HSE06 gives the (O_C–As_Si) defect complex in 4H-silicon carbide (4H polytype, charge +2, spin 1/2, on the hexagonal site of C and the quasi-cubic site of Si, about Cs symmetry, nucleus: C with 3 Si at 1.89 to 1.91 Å and 1 As at 1.90 Å, 1.9 Å from the atom with the most spin, mean of 2 alike) a ¹³C Fermi contact term a of 9.12 MHz, a dipolar ¹³C hyperfine coupling constant T (A∥ = a_iso + 2T) of 7.91 MHz, a spin-up minus spin-down electron count in the atom's Voronoi cell of 0.070 electrons, an integrated s spin density inside the atomic PAW sphere of 0.002 electrons and a spin-up minus spin-down p occupation in the atom's PAW sphere of 0.035 electrons.
PBEsol on HSE06 geometries gives the C_N defect in sinoite (disilicon dinitride oxide) (charge 0, spin 1/2, about C1 symmetry, nucleus: C with 3 Si at 1.80 to 1.81 Å, part of the defect and with the most spin) a ¹³C Fermi contact term a of 46.6 MHz, a dipolar ¹³C hyperfine coupling constant T (A∥ = a_iso + 2T) of 61.7 MHz and a spin-up minus spin-down electron count in the atom's Voronoi cell of 0.734 electrons.